Calculated properties

r2SCAN run on Mn2Ga3 in I4/mmm, #139 finished: total magnetic moment per atom = 0.00 μB/atom
r2SCAN run on Hf4Zr3N in P6322, #182 finished: D(EF) = 0.65 per eV per atom
r2SCAN run on Hf3Co4Al in P4/mmm, #123 finished: G-modulus = 89 GPa, E = 225 GPa
r2SCAN run on Lu2ZrO5 in P21/c, #14 finished: ρ_calc = 8.36 g/cm^3, signed distance to the hull of all other phases (positive above) = 19 meV atom⁻¹, cohesive energy Ec = 7.38 eV per atom